Simulation summary

PBEsol + Boltzmann transport with a constant mean free path gives the rhodium tin boride Rh6Sn5B2 (space group P-62m, #189) (r2SCAN structure) (remark: the same calculation in r2SCAN missed its lab check) a weak-field ordinary Hall coefficient at 295 K with the magnetic field along the a axis of 3.23 ×10⁻¹⁰ m³/C, a low-field ordinary Hall coefficient R_H at 295 K for B ∥ c of -1.59 ×10⁻¹⁰ m³/C and an ordinary R_H at 295 K (low-field limit, directional average, negative if electron-like) of 1.62 ×10⁻¹⁰ m³/C.